Compound & System & Theory & Remark & Result \\
\hline
Pca2_1 HfO$_{2}$ (001) slab in vacuum (6 cation layers) & polar axis c, with 1 × (F⁻ added on the positive face and H⁺ added on the negative face) per 26 Å² cell & LDA on r2SCAN+rVV10 geometries & not checked against measurements; rough, as the bare film leaves this phase & energy change from the bare film (per pair of charges put on the faces, taking up HF, negative if favorable) -1.580 eV \\
Pca2_1 ZrO$_{2}$ (001) slab in vacuum (2 cation layers) & polar axis c, with 2 H2O taken up on each face and 1 × (H⁺ taken off on the positive face and H⁺ added on the negative face) per 27 Å² cell & r2SCAN on r2SCAN+rVV10 geometries & not checked against measurements; rough, as the bare film leaves this phase & energy change from the bare film (per cell, taking up H2O, negative if favorable) -5.104 eV \\
a free-standing (001) film of 4 cation layers cut from polar orthorhombic (Pca21) Hf0.5Zr0.5O2 & polar axis c, Hf and Zr in alternate planes, with 2 × (O replaced by 2 F) on each face per 26 Å² cell, faces named by its polarization as cut & HSE06 on r2SCAN+rVV10 geometries & not checked against measurements; the film left that phase as it relaxed, and what it became depends on the search; rough, as the bare film leaves this phase & energy change from the bare film (per O replaced by 2 F, taking up HF and giving off H2O, negative if favorable) -2.364 eV \\